Calculated properties

InSb in F-43m, Sn substituting for In at an intrinsic stacking fault (ISF) on (111), in the q = +1 charge state by r2SCAN (VASP) (remark: not checked against measurements; uncertain by about 0.005 eV from the potential step across the fault) -> dopant segregation energy at the site closest to the fault plane, taken from the side of the polar fault with the lower dopant energy, negative values meaning segregation is favored -0.003 eV
C in Fd-3m, Ni on C's site, net spin 1 μB at charge +1 and 2 μB at charge 0 by HISS (remark: the spin is unsure; such values missed their lab check) -> vertical transition energy for radiative electron capture, initial charge state +1 4.23 eV, vertical excitation energy from the defect level to the CBM, initial charge state 0 4.69 eV, vertical PL energy, valence band hole captured by the defect at q = 0 1.33 eV, vertical photoionization energy for hole emission from charge state +1 1.79 eV
ZnO, interstitial Fe atom by DD-RSH-CAM (remark: a lower state may be missing; this method missed its lab check on levels) -> E_ZPL (hole capture, initial charge +2) 2.26 eV, lattice relaxation energy for hole capture by the +2 charge state 1.50 eV, free-to-bound emission peak (radiative hole capture, initial q = +2) 0.76 eV, 300 K emission peak width (FWHM) for capture of a VBM hole by the +2 charge state 0.76 eV
pair of neutral La atoms in vacuum, lowest-energy state found, with respect to the isolated atoms by scalar-relativistic CCSD(T) (remark: not checked against measurements; less sure, as one determinant describes the pair poorly) -> two-body interaction energy at 1.3 Å separation 118.9 eV
splitting of SiFN(CH3)2* into N(CH3)2* and SiF* on the tetragonal MoSi2(112) surface with silicon as the outermost layer by harmonic transition-state theory on rev-vdW-DF2 (remark: this method missed its lab check on barriers; the surface itself rearranges) -> log10 of the rate constant of the forward reaction in s⁻¹ at 200 °C 12.0, log10 of the rate constant of the forward reaction in s⁻¹ at 300 °C 12.2, log10 of the rate constant of the forward reaction in s⁻¹ at 400 °C 12.4, log10 of the site-normalized backward rate constant in s⁻¹ at unit coverages, 300 °C 11.7
amorphous Si2N2O with 1.7 NH2, 3.4 OH and 3.4 NH per nm², etch step (*NH)2(*O)Si(OH) + HCl(g) → (*NH)(*O)SiCl(OH) + *NH2 (HCl breaking the Si-N back bond), at the Si that starts bonded to O at 1.62, O at 1.66, N at 1.70 and N at 1.73 Å, whose 1.73 Å bond breaks, 1.18 nm² cell by transition-state theory on HSE06-D3(BJ)//r2SCAN+rVV10 (remark: r2SCAN+rVV10 missed its lab check on barriers; a higher saddle may lie on the way; its edge-sharing tetrahedra may be unusually reactive; one patch of a glass that a learned potential made; one site of one small amorphous model; the saddle covers only a later part of the step; the surface is metastable, as it has a lower form) -> log10 of the reaction rate per free site in s⁻¹ from the gas phase at 1 Torr and 250 °C 0.2, log10 of the reaction rate per free site in s⁻¹ from the gas phase at 1 Torr and 600 °C 1.0
SiHCl* → SiCl* + H* on Rh(211) by harmonic transition-state theory on RPBE//rev-vdW-DF2 -> log10 of the rate constant of the forward reaction in s⁻¹ at 200 °C 11.0, log10 of the rate constant of the forward reaction in s⁻¹ at 300 °C 11.3, log10 of the rate constant of the forward reaction in s⁻¹ at 400 °C 11.6, log10 of the site-normalized backward rate constant in s⁻¹ at unit coverages, 300 °C 0.1
third transition state in the aqueous cleavage of the Si-Si bond of SiF-Si under the dimer of a nine-atom cage cut from Si(100) and capped with H (a cluster model of silicon) by OH⁻, 3 further explicit waters, etchant at 1 mol/L, associative path; at this point: H transfer by ωB97M-V/SMD//B3LYP-D4 -> charge of the central Si in Knizia's intrinsic atomic orbital scheme 1.16 e, IAO charge on the leaving Si -0.14 e
the gas-phase dissociative electron attachment e⁻ + PH(SiH3) → P(SiH3) + H⁻ by ωB97M-V//ωB97X-D3(BJ) (remark: not checked against measurements) -> Eth (thermochemical, 0 K) 2.51 eV
a-SiO2, 1.4 free OH per square nanometre, top Si atom (originally bonded to 4 O) carrying 4 CH3COO (the surface has 4 H on its O atoms), A = 1.45 nm² per surface cell by r2SCAN+rVV10 (remark: a state may be metastable; another bridge of the slab opens too; one patch of a glass that a learned potential made; the site is in a strained three-membered ring; the surface is metastable, as it has a lower form) -> net Bader charge on the Si atom 3.34 e, overall QTAIM (Bader) charge of the ligands -3.31 e, Si atom outward displacement 1.84 Å, shortest Si–surface bond length 1.67 Å, no. of Si-surface bonds left 1
fully H-covered Si(111) (one terminal H per top Si), O atom (in H2O4Ru; bonded to Ru, and to 2 Si of the surface; one of 2 alike) of reacted RuO4 (split into Ru (on Si), 2 × OH (with H from the slab, on Si) and 2 × O (on Si)), coverage 0.87 × 10¹⁴ cm⁻² by HSE06 ΔSCF on r2SCAN+rVV10 geometries (remark: its lab check passed, but had no case like this; other products may be lower; less sure, as electrons probably drifted into a level that the hole pulls down) -> EB(O 1s) (adsorbate-free surface E_vac = 0, calibrated to one experimental line) 536.18 eV
an isolated pair of neutral B and P atoms, lowest electronic state found, classical scattering by the repulsive part of the potential, by centre-of-mass energy by scalar-relativistic PBE0 (remark: not checked against measurements) -> diffusion cross-section Q⁽¹⁾ at E = 100 eV 1.77 Å², diffusion cross-section Q⁽¹⁾ at E = 300 eV 0.859 Å², diffusion cross-section Q⁽¹⁾ at E = 1000 eV 0.348 Å², diffusion cross-section Q⁽¹⁾ at E = 3000 eV 0.122 Å²
low-density a-InGaZnO4 (ρ = 5.24 g/cm³), Zn atom (neighbours O at 1.87, 1.89, 2.09 and 2.12 Å; nearest metal In at 2.93 Å; 2.89 Å from the defect) at interstitial H (charge +1; as a hydroxyl; nearest metals In at 2.8 Å, Zn at 2.9 Å, In at 3.0 Å, Zn at 3.0 Å and In at 3.1 Å) by HSE06 on r2SCAN geometries (remark: such values missed their lab check; a learned potential made the glass; includes a lasting rearrangement of the glass; the sign means little, as η is near 1) -> nuclear quadrupole coupling constant C_Q of ⁶⁷Zn -33.0 MHz, asymmetry parameter η of the electric field gradient tensor 0.85
a free-standing (100) film of 6 cation layers cut from polar orthorhombic (Pca21) HfO2, polar axis c, 1×2 cell, bare by r2SCAN+rVV10 (remark: not checked against measurements) -> surface stress component parallel to the 5.01 Å lattice vector (positive = tensile) 1.31 N/m, surface stress τ transverse to the 5.01 Å unit-cell edge (τ > 0 tensile) 1.12 N/m, magnitude of the surface shear stress along the 5.01 Å cell edge 5.84 N/m
amorphous In-Ga-Zn oxide (In:Ga:Zn = 1:3:2), O atom (neighbours Zn at 1.93 Å (which has 4 O), In at 2.10 Å (5 O), In at 2.20 Å (6 O); 2.71 Å from the defect) at an O vacancy (charge +1; the missing O was bonded to 1 In, 1 Ga and 1 Zn; nearest metals In at 2.3 Å, Zn at 2.3 Å, Ga at 2.6 Å, Zn at 3.2 Å and Ga at 3.6 Å) by HSE06 on r2SCAN geometries (remark: a learned potential made the glass; it may ionize in a larger cell; this form is never the stable one in HSE06) -> s-orbital spin population in the atom's PAW sphere 0.008 electrons, p spin population ρp inside the atom's PAW sphere 0.058 electrons
CH3 adsorbed on the Mo/N-terminated (001) surface of β-Mo2N by RPBE//rev-vdW-DF2 (remark: the same calculation in rev-vdW-DF2 missed its lab check on binding energies) -> harmonic Gibbs free energy of adsorption at 10 Pa and 200 °C -0.43 eV, harmonic Gibbs free energy of adsorption at 10 Pa and 300 °C -0.19 eV, harmonic Gibbs free energy of adsorption at 10 Pa and 400 °C 0.05 eV
isolated neutral Mg–Hf atom pair, lowest-energy state found, with respect to the isolated atoms by scalar-relativistic Hartree-Fock (remark: not checked against measurements; lacks spin-orbit coupling, which matters here) -> two-body interaction energy at 0.9 Å separation 162.2 eV, two-body interaction energy at 1 Å separation 109.2 eV, two-body interaction energy at 1.1 Å separation 73.84 eV, two-body interaction energy at 1.2 Å separation 50.15 eV, two-body interaction energy at 1.3 Å separation 34.56 eV, two-body interaction energy at 1.4 Å separation 24.31 eV
reaction MoClBr3⁺(g) → MoClBr2(g) + Br⁺(g) by ωB97M-V//ωB97X-D3(BJ) (remark: not checked against measurements) -> ΔE_diss(0 K) 5.65 eV
single lithium adatom on suspended monolayer HfS2 (1T polytype) without defects by RPBE on r2SCAN+rVV10 geometries (remark: the same calculation in r2SCAN+rVV10 missed its lab check) -> binding strength at the deepest site, measured from the isolated atom (positive if bound) 2.60 eV
SiF2I2 on Ru/Si-terminated RuSi(110) (CsCl prototype) by optB88-vdW//rev-vdW-DF2 (remark: the same calculation in rev-vdW-DF2 missed its lab check on binding energies; an adsorbed state has a lower form, perhaps behind a barrier) -> harmonic Gibbs free energy of adsorption at 10 Pa and 200 °C 0.45 eV, harmonic Gibbs free energy of adsorption at 10 Pa and 300 °C 0.71 eV, harmonic Gibbs free energy of adsorption at 10 Pa and 400 °C 0.97 eV
Si2H6_ad + I_ad → SiH3SiH2_ad + HI_ad on TiSi(210) (Si-terminated, b < c < a) by harmonic transition-state theory on optB88-vdW//rev-vdW-DF2 (remark: the same calculation in rev-vdW-DF2 missed its lab check on barriers; an adsorbate has partly split; the barrier may be far too high, as the path may not begin at the reactant's lowest pose; only an estimate, as no saddle converged) -> log10 of the forward reaction rate per site in s⁻¹ at unit coverages and 200 °C -6.0, log10 of the forward reaction rate per site in s⁻¹ at unit coverages and 300 °C -2.4, log10 of the forward reaction rate per site in s⁻¹ at unit coverages and 400 °C 0.2
reaction MoO2Br2(g) + 2/9 (CH3)3CNH2(g) → Mo(s) + 8/9 CO2(g) + 1/9 N2(g) + 2 HBr(g) + 2/9 H2O(g) by rev-vdW-DF2 (remark: this method missed its lab check, putting depositions too far uphill) -> ΔEel for the reaction 2.00 eV, free energy change of the reaction at 200 °C, 1 bar of each gas 0.58 eV, free energy change of the reaction at 300 °C, 1 bar of each gas 0.32 eV, free energy change of the reaction at 400 °C, 1 bar of each gas 0.07 eV
the aqueous conversion of [Sr(OH)2(H2O)6] (distorted square antiprismatic, singlet) to [Sr(OH)2(H2O)4] (trigonal prismatic, singlet), balanced by liquid water by r2SCAN-D4/SMD//B3LYP-D4 with no outer waters (remark: not checked against measurements) -> standard Gibbs free energy change at 25 °C 15.4 kJ/mol
first transition state in the aqueous cleavage of the Hf-N bond of Hf(NH2)3-NHHf(NH2)3 (a cluster model of a nitrogen-rich nitride of Hf) by HF with H3O⁺, 3 further explicit waters, etchant at 1 mol/L, its parts already together, a path on which the metal first binds the new group; at this point: Hf-F forms by B3LYP-D4/C-PCM -> Hf–N_LG distance (LG: leaving group) 2.230 Å, magnitude of the imaginary vibrational frequency 122 cm^-1, d(Hf–F) of the forming bond 2.948 Å, ∠(forming bond, bond to LG) 68 degrees